Calculations on Si3Ge (space group P-4m2) in which V replaces 6.25% of the Ge atoms (7.5×10²⁰ cm⁻³) (ordered alloy, periodic dopants in charge state q = 0, undoped lattice parameters from r2SCAN, w/o SOC) with TASK on r²SCAN geometries (remark: not checked against measurements) yield a M_tot per dopant of 1.13 μ_B, a local spin moment m_V of 1.59 μ_B and a magnetization on the sites adjacent to V of -0.24 μ_B.

With DFT (r2SCAN), we obtain for lead-doped In2O3 (Ia-3) with [Pb_In] = 1.9×10²¹ cm⁻³ (6.25% of that sublattice) (periodic supercell, dopant charge state q = 0, site next to 6 O, undoped r2SCAN cell parameters, site point group 2, SOC not included) (remark: not checked against measurements; another form is close in energy, and other methods may prefer it; its carriers are neither clearly free nor bound) a M_tot per dopant of 0.20 μ_B, a local spin moment m_Pb of 0.06 μ_B and a magnetization on the sites adjacent to Pb of 0.11 μ_B.

Calculations on Mo-doped α-Ga2O3 (R-3c) with 3.12% of the Ga sites substituted (1.3×10²¹ cm⁻³) (periodically repeated neutral dopants, lattice constants fixed at the undoped r2SCAN values, no SOC) with TASK on r²SCAN geometries (remark: not checked against measurements) yield a M_tot per dopant of 3 μ_B, a local spin moment m_Mo of 2.61 μ_B and a magnetization on the sites adjacent to Mo of 0.00 μ_B.

Calculations on AlN (P63mc) with Si on 2.78% of the Al sites (1.3×10²¹ cm⁻³) (periodic array of neutral dopants, at the undoped r2SCAN lattice, site symmetry m, no spin-orbit coupling) with LAK on r²SCAN geometries (remark: not checked against measurements; another form is close in energy, and other methods may prefer it) yield a M_tot per dopant of 1 μ_B, a local spin moment m_Si of 0.11 μ_B and a magnetization on the sites adjacent to Si of 0.13 μ_B.

With LAK on r²SCAN geometries, we obtain for Sn-doped AlSb (F-43m, 2.7×10²⁰ cm⁻³, 1.56% of Al sites substituted) (ordered doping with neutral centers, lattice parameters constrained to undoped r2SCAN+rVV10 values, excluding spin-orbit coupling) (remark: not checked against measurements) a M_tot per dopant of 0.74 μ_B, a local spin moment m_Sn of 0.08 μ_B and a magnetization on the sites adjacent to Sn of 0.26 μ_B.

With DFT (r2SCAN), we obtain for heavily tin-doped InAlP2 (P-4m2) with 12.5% aluminum-site substitution (1.4×10²¹ cm⁻³) (ordered alloy, periodic dopants in charge state q = 0, undoped lattice parameters from r2SCAN, w/o SOC) (remark: not checked against measurements; its carriers are neither clearly free nor bound) a M_tot per dopant of 0.89 μ_B, a local spin moment m_Sn of 0.14 μ_B and a magnetization on the sites adjacent to Sn of 0.29 μ_B.